DFT results

According to r2SCANh, Ga₁₉Sn₅IrO₄₀ (Cm, monoclinic) has a computed band gap with SOC of 1.56 eV, a mass per unit volume of 6.11 g/cc and an energy relative to the most stable decomposition products of 17 meV/atom.
According to HSE06, PbZr₃₁O₆₄ (P-42m, tetragonal) has a computed band gap with SOC of 4.27 eV.
According to HSE06, ordered CsAcTa₁.₅Nb₀.₅O₇ (P4mm, tetragonal) has a computed band gap with SOC of 3.07 eV.
At the r2SCANh level, Sr₁₆PdTi₇O₃₂ (P4/mmm, tetragonal) shows a computed band gap with SOC of 2.59 eV, a mass per unit volume of 5.18 g/cc and an energy relative to the most stable decomposition products of -1 meV/atom.
According to r2SCANh, BiRhHf₁₅Ti₇O₄₈ (Cmm2, orthorhombic) has a computed band gap with SOC of 2.39 eV, a mass per unit volume of 8.00 g/cc and an energy relative to the most stable decomposition products of 60 meV/atom.
At the HSE06 level, Cu₆SnSi₂S₉ (Cc, monoclinic) shows a computed band gap with SOC of 1.50 eV.
According to r2SCANh, Cu₁₆GeB₁₆Se₁₅S₁₆ (P1, triclinic) has a computed band gap with SOC of 0.80 eV, a mass per unit volume of 4.98 g/cc and an energy relative to the most stable decomposition products of 60 meV/atom.
At the HSE06 level, La5Y3O12 (I213) shows a computed band gap with SOC of 5.14 eV and an energy relative to the most stable decomposition products of 20 meV/atom.
At the HSE06 level, Ca₄Y₄Mn₃SnNb₄O₂₄ (P1, triclinic) shows a computed band gap with SOC of 2.44 eV.
At the r2SCANh level, La₁₁AgTa₄O₂₈ (P2/m, monoclinic) shows a computed band gap with SOC of 1.57 eV, a mass per unit volume of 7.21 g/cc and an energy relative to the most stable decomposition products of 49 meV/atom.
At the HSE06 level, ordered Na₀.₅Li₀.₅Ba₁.₅Ca₂.₅B₃N₆ (Cm, monoclinic) shows a computed band gap with SOC of 3.44 eV.
At the r2SCANh level, Y₈SnTa₃O₂₁ (C2, monoclinic) shows a computed band gap with SOC of 2.44 eV, a mass per unit volume of 6.48 g/cc and an energy relative to the most stable decomposition products of 47 meV/atom.
At the r2SCANh level, Sr₁₆W₇SeO₄₀ (Pm, monoclinic) shows a computed band gap with SOC of 4.04 eV, a mass per unit volume of 6.55 g/cc and an energy relative to the most stable decomposition products of 25 meV/atom.
According to HSE06, Mg₂ZnTe₃O₁₂ (P-31m, trigonal) has a computed band gap with SOC of 3.42 eV, a mass per unit volume of 5.54 g/cc and an energy relative to the most stable decomposition products of 66 meV/atom.
At the HSE06 level, TlGa5(OH)6F12 (P-1) shows a computed band gap with SOC of 4.46 eV.
At the HSE06 level, Hf₇WO₁₆ (P1, triclinic) shows a computed band gap with SOC of 2.81 eV.
At the HSE06 level, Ca7SnGe12O32 (Cm) shows a computed band gap with SOC of 3.61 eV, a mass per unit volume of 4.79 g/cc and an energy relative to the most stable decomposition products of 56 meV/atom.
According to HSE06, Ba₆Lu₃Cu₄InO₁₀Se₄ (Cm, monoclinic) has a computed band gap with SOC of 2.59 eV.
At the r2SCANh level, In₆Ga₇BiP₁₄ (R3, rhombohedral) shows a computed band gap with SOC of 0.89 eV, a mass per unit volume of 4.64 g/cc and an energy relative to the most stable decomposition products of 100 meV/atom.
At the HSE06 level, TlLu₇Ge₄O₂₀ (P-1, triclinic) shows a computed band gap with SOC of 3.67 eV.
According to HSE06, In₂Se₃ (I4₁/amd, tetragonal) has a computed band gap with SOC of 1.04 eV. When In2Se3 (phase not stated) is measured, the band gap is 1.3 eV.
At the HSE06 level, Bi₁₆NiTi₁₅O₅₆ (C2, monoclinic) shows a computed band gap with SOC of 2.06 eV.
At the r2SCANh level, CdAl₁₆Sn₇O₃₂ (Pm, monoclinic) shows a computed band gap with SOC of 3.58 eV, a mass per unit volume of 4.04 g/cc and an energy relative to the most stable decomposition products of 106 meV/atom.
At the HSE06 level, TlBa4InTa2O12 (I41/a) shows a computed band gap with SOC of 4.24 eV.
At the HSE06 level, MgNiIn₄Al₄F₃₀ (P-1, triclinic) shows a computed band gap with SOC of 2.11 eV.
According to r2SCAN+U, Ba₄Mn₄MoO₃(PO₄)(P₂O₇)₃ (P1, triclinic) has a computed band gap with SOC of 1.96 eV.
At the HSE06 level, TlGaTi₄O₁₀ (I4/m, tetragonal) shows a computed band gap with SOC of 3.55 eV.
At the r2SCANh level, Ca₇Ta₁₆PoO₄₈ (Fmm2, orthorhombic) shows a computed band gap with SOC of 1.89 eV, a mass per unit volume of 7.37 g/cc and an energy relative to the most stable decomposition products of 98 meV/atom.
At the HSE06 level, Zn₇BeTeSe₇ (P1, triclinic) shows a computed band gap with SOC of 2.37 eV.
At the r2SCANh level, TlCuZn14S16 (I-42m) shows a computed band gap with SOC of 1.68 eV, a mass per unit volume of 4.42 g/cc and an energy relative to the most stable decomposition products of 14 meV/atom.
According to HSE06, Cs5Rb10Cu15SbO4(AsO4)9 (Cm) has a computed band gap with SOC of 3.23 eV.
At the r2SCANh level, Mg₈TiBe₈Sn₁₅P₃₂ (P-4, tetragonal) shows a computed band gap with SOC of 1.75 eV, a mass per unit volume of 3.63 g/cc and an energy relative to the most stable decomposition products of 57 meV/atom.